DFT results

- TiN(100) (clean surface), reaction MoO2Cl2 → MoO2Cl* + Cl* at a full inhibitor layer of isopropanol (bound by iPrOH → C3H7O* + ½ H2; 5.0 per nm²), lateral cell area: 1.78 nm²: r²SCAN+rVV10 transition-state Bader charge of the reacting Mo atom 1.97 e, transition-state Bader charge of the reacting Cl atom -0.64 e
- amorphous HfO2 surface with an OH density of 6.7 nm⁻², reaction O-H* + HfCp(NMe2)3 → O-Hf(C5H5)(NMe2)2* + HNMe2 (HfCp(NMe2)3 = (cyclopentadienyl)tris(dimethylamido)hafnium) at a full inhibitor layer of 1-octanethiol (bound by OctSH + OH* → C8H17S* + H2O; 4.2 per nm²), less one molecule per cell,, in-plane cell area 1.19 nm², pressure of the gas 10 Pa: transition-state theory on optB88-vdW//r²SCAN+rVV10 (remark: not checked against measurements; a surface atom is drawn up, over an unknown barrier; from a constrained structure, not a true saddle; one patch of a glass that a learned potential made; the top may be a constrained point on the way into the layer; with estimated vibrations) log10 of the first-order rate constant for reaction of the adsorbed species, in s⁻¹, at 250 °C -12.4
- pristine W(110), reaction [C3H2N2]H* + Hf(NMe2)4 → [C3H2N2]Hf(NMe2)3* + HNMe2 (Hf(NMe2)4 = tetrakis(dimethylamido)hafnium) at a full inhibitor layer of imidazole (bound by imidazole → C3H3N2* + ½ H2; 6.1 per nm²), less one molecule per cell,, in-plane cell area 1.48 nm², pressure of the gas 10 Pa: transition-state theory on rev-vdW-DF2//r²SCAN+rVV10 (remark: not checked against measurements; with estimated vibrations) lg(r_net / s⁻¹) per site, competing pathways excluded, T = 150 °C -11.0, lg(r_net / s⁻¹) per site, competing pathways excluded, T = 250 °C -10.2, lg(r_net / s⁻¹) per site, competing pathways excluded, T = 350 °C -9.6
- Cu(100) + ½ ML Cl (4-fold hollow, c(2×2)), reaction RuO4 → RuO3(Cl)* + O* (insertion of its Ru=O into the surface's bond to Cl, with what it took from the surface in brackets, in which further bonds part too), in-plane cell area 1.01 nm², pressure of the gas 10 Pa: transition-state theory on r²SCAN+rVV10 (remark: this method missed its lab check on sticking probabilities; a higher saddle may lie on the way; the saddle may be that of another motion) activation energy of the reaction from the adsorbed state, from the local Arrhenius slope at 250 °C 0.76 eV, log10 of the pre-exponential factor for the reaction from the adsorbed state in s⁻¹ at 250 °C 10.3, log10 of the first-order rate constant for reaction of the adsorbed species, in s⁻¹, at 250 °C 3.0, log10(forward TOF / s⁻¹) at 250 °C, without the back reaction -5.2
- bare Pt(111), (1,3-cyclohexadiene)(p-cymene)ruthenium adsorbed, 1.07 nm² cell, gas at 10 Pa: transition-state theory on optB88-vdW//r²SCAN+rVV10 (remark: not checked against measurements; crowded by its periodic images; its electronic state is in doubt; the adsorbed molecule has a nearly broken bond) log10 θ_eq of the intact molecule at 250 °C, neglecting reactions 0.0
- pristine Ru(0001), bis(acetylacetonato)dicarbonylruthenium adsorbed on a full inhibitor layer of butanethiol (bound by BuSH → C4H9S* + ½ H2; 5.7 per nm²), less one molecule per cell,, in-plane cell area 1.57 nm², pressure of the gas 10 Pa: transition-state theory on rev-vdW-DF2//r²SCAN+rVV10 (remark: not checked against measurements; with estimated vibrations) log10 θ_eq of the intact molecule at 250 °C, neglecting reactions -9.2
- amorphous SiO2 surface with an OH density of 4.1 nm⁻², reaction AlHMe2 → AlC2H6* + H* (AlHMe2 = hydridodimethylaluminium) at a full inhibitor layer of (dimethylamino)trimethylsilane (bound by SiMe3(NMe2) + H* → SiC3H9* + C2H7N; 2.8 per nm²), less one molecule per cell,, in-plane cell area 1.45 nm², pressure of the gas 10 Pa: transition-state theory on optB88-vdW//r²SCAN+rVV10 (remark: not checked against measurements; one patch of a glass that a learned potential made; the product can fall back, so it assumes a further step that takes 1 s; the slab has a lower form; with estimated vibrations) lg(r_net / s⁻¹) per site, competing pathways excluded, T = 150 °C 1.5, lg(r_net / s⁻¹) per site, competing pathways excluded, T = 250 °C -1.0, lg(r_net / s⁻¹) per site, competing pathways excluded, T = 350 °C -3.2
- OH-terminated a-MoO3 (4.1 OH/nm²) as a model for molybdenum native oxide, H2O adsorbed on a full inhibitor layer of ethanol (bound by EtOH + OH* → C2H5O* + H2O; 3.4 per nm²), lateral cell area: 1.46 nm²: rev-vdW-DF2//r²SCAN+rVV10 (remark: r2SCAN+rVV10 missed its lab check on layers' densities and losses; one patch of a glass that a learned potential made) non-dissociative adsorption energy (negative if bound) -0.35 eV